Simulation summary

Within HSE06 on r2SCAN+rVV10 geometries, Ga-doped layered hexagonal Al0.67Sc0.33N (8.33% of cation sites, layers held flat) (lattice-matched in plane to wurtzite (0001), biaxially strained by +3%, one SQS supercell (Al28Sc16Ga4N48)) (remark: this method missed its lab check) is found to have a calculated band gap (counting any defect levels) of 2.71 eV.